First-principles data

| crystal | symmetry | method | result |
|---|---|---|---|
| AlIn2Au5 | Cm | r²SCAN | N_5d(E_F) of Au in states/(eV·Au atom) 0.085; N_5s(E_F) of In in states/(eV·In atom) 0.11; N_5p(E_F) of In in states/(eV·In atom) 0.36; N_3p(E_F) of Al in states/(eV·Al atom) 0.37 |
| In3PtLa3Ge2 | P-62m | r²SCAN | N_5d(E_F) of La in states/(eV·La atom) 0.66; N_4f(E_F) of La in states/(eV·La atom) 0.084; N_5d(E_F) of Pt in states/(eV·Pt atom) 0.33; N_5s(E_F) of In in states/(eV·In atom) 0.075; N_5p(E_F) of In in states/(eV·In atom) 0.27; N_4s(E_F) of Ge in states/(eV·Ge atom) 0.053 |
| Co21Ta2B6 | Fm-3m | r²SCAN | N_5d(E_F) of Ta in states/(eV·Ta atom) 0.36; N_3d(E_F) of Co in states/(eV·Co atom) 0.81; N_2p(E_F) of B in states/(eV·B atom) 0.17 |
| MgMnRuGa | F-43m | r²SCAN | N_3d(E_F) of Mn in states/(eV·Mn atom) 0.20; N_4d(E_F) of Ru in states/(eV·Ru atom) 0.51; N_4s(E_F) of Ga in states/(eV·Ga atom) 0.033; N_4p(E_F) of Ga in states/(eV·Ga atom) 0.23 |
| Pt6Rh2Ni | C2/m | r²SCAN | N_3d(E_F) of Ni in states/(eV·Ni atom) 1.09; N_4d(E_F) of Rh in states/(eV·Rh atom) 1.43; N_5d(E_F) of Pt in states/(eV·Pt atom) 0.98 |
| Sr3Rh2Au2Ge4 | Immm | r²SCAN | N_4d(E_F) of Sr in states/(eV·Sr atom) 0.36; N_4d(E_F) of Rh in states/(eV·Rh atom) 0.43; N_5d(E_F) of Au in states/(eV·Au atom) 0.055; N_4s(E_F) of Ge in states/(eV·Ge atom) 0.019; N_4p(E_F) of Ge in states/(eV·Ge atom) 0.35 |
| Sn2Ba | I4_1/amd | r²SCAN | N_5d(E_F) of Ba in states/(eV·Ba atom) 0.38; N_5s(E_F) of Sn in states/(eV·Sn atom) 0.076; N_5p(E_F) of Sn in states/(eV·Sn atom) 0.39 |
| Zn2Ni6Ca3 | Im-3m | r²SCAN | N_3d(E_F) of Ca in states/(eV·Ca atom) 0.44; N_3d(E_F) of Ni in states/(eV·Ni atom) 0.79; N_3d(E_F) of Zn in states/(eV·Zn atom) 0.025 |
| Y6C2PS3 | C2/m | r²SCAN | N_4d(E_F) of Y in states/(eV·Y atom) 0.27; N_2p(E_F) of C in states/(eV·C atom) 0.061; N_3p(E_F) of P in states/(eV·P atom) 0.038; N_3p(E_F) of S in states/(eV·S atom) 0.036 |
| PtSc | Cmcm | r²SCAN | N_3d(E_F) of Sc in states/(eV·Sc atom) 0.83; N_5d(E_F) of Pt in states/(eV·Pt atom) 0.14 |
| ordered Hf0.5Zr0.5Sb0.5P0.5 | P6_3mc | r²SCAN | N_5d(E_F) of Hf in states/(eV·Hf atom) 0.36; N_4d(E_F) of Zr in states/(eV·Zr atom) 0.44; N_5s(E_F) of Sb in states/(eV·Sb atom) 0.006; N_5p(E_F) of Sb in states/(eV·Sb atom) 0.037; N_3p(E_F) of P in states/(eV·P atom) 0.021 |
| IrNi | P-6m2 | r²SCAN | N_3d(E_F) of Ni in states/(eV·Ni atom) 1.41; N_5d(E_F) of Ir in states/(eV·Ir atom) 0.79 |
| Zn3PdLa2 | Fmmm | r²SCAN | N_5d(E_F) of La in states/(eV·La atom) 1.36; N_4f(E_F) of La in states/(eV·La atom) 0.15; N_4d(E_F) of Pd in states/(eV·Pd atom) 0.14; N_3d(E_F) of Zn in states/(eV·Zn atom) 0.009 |
| RhMn2 | Cmcm | r²SCAN | N_3d(E_F) of Mn in states/(eV·Mn atom) 0.30; N_4d(E_F) of Rh in states/(eV·Rh atom) 0.41 |
| In4MgGeSe8 | R3m | r2SCAN+rVV10 | N_5s(E_F) of In in states/(eV·In atom) 0.008; N_5p(E_F) of In in states/(eV·In atom) 0.007; N_4s(E_F) of Ge in states/(eV·Ge atom) 0.26; N_4p(E_F) of Ge in states/(eV·Ge atom) 0.006; N_4p(E_F) of Se in states/(eV·Se atom) 0.088 |
| In2Pd3Sc2 | R-3m | r²SCAN | N_3d(E_F) of Sc in states/(eV·Sc atom) 0.49; N_4d(E_F) of Pd in states/(eV·Pd atom) 0.15; N_5s(E_F) of In in states/(eV·In atom) 0.052; N_5p(E_F) of In in states/(eV·In atom) 0.20 |